First-principles data

DFT-PBEsol run on SrAu2Se4 (I4_1/a) finished: harmonic mean of the directional hole effective masses = 1.159 m₀
vdW-DF-cx run on In2NSb (P-4m2) finished: average electron speed at the Fermi level = 5.069 10⁵ m/s
HSE06@PBE run on ordered Ga0.5Al0.5As (Cm) finished: calculated E_gap = 1.69 eV
DFT-PBE run on vacancy-ordered double perovskite cesium hexachloroplumbate(IV), +2.25% [111] uniaxial strain finished: strain energy per atom = 0.472 meV per atom, uniaxial stress σ (positive in tension) = 0.258 GPa